two-atom system of uncharged Cl and Lu in free space, lowest-energy state found, ratio of the interatomic potential to the unscreened nuclear repulsion
functional: scalar-relativistic r2SCAN
remark: not checked against measurements
screening function (0.7 Å apart): 0.0211
screening function (0.8 Å apart): 0.0149
screening function (0.9 Å apart): 0.0104
screening function (1 Å apart): 0.00728
screening function (1.1 Å apart): 0.00517
screening function (1.2 Å apart): 0.00370

bare (001) surface of C54-TiSi2, S atom (bonded to H and C, and to Ti of the surface) of intact adsorbed EtSH, surface coverage 0.64 nm⁻²
functional: RPBE ΔSCF on r2SCAN+rVV10 geometries
remark: its lab check passed, but had no case like this; the thin slab distorts; the surface is metastable, as it has a lower form
core-level S 2p3/2 binding energy (from the Fermi level, calibrated to one measured line): 163.88 eV

tetragonal zirconium dioxide, Nb atom occupying a Zr lattice site (Nb(Zr)), using elemental reference phases for the atomic chemical potentials
functional: DFT-HSE06
remark: a hybrid suits this metal reservoir poorly; not checked against measurements
formation energy with Fermi level in mid gap: 1.98 eV
most stable charge with Fermi level in mid gap: 1 e
formation energy with Fermi level at valence band top (charge +1): -0.89 eV
formation energy with Fermi level at valence band top (charge 0): 3.25 eV
formation energy with Fermi level at valence band top (charge -1): 7.90 eV

tetragonal (P42/nmc) HfO2 with Lu on 12.5% of the cation sites and Nb on 12.5% of the cation sites, stress-free, one quasi-random Hf24Lu4Nb4O64 cell
functional: DFT-PBEsol
remark: the same calculation in r2SCAN+rVV10 missed its lab check
mean static permittivity (at fixed strain): 42.1
lowest principal static permittivity (at fixed strain): 22.6
middle principal static permittivity (at fixed strain): 46.7
highest principal static permittivity (at fixed strain): 57.2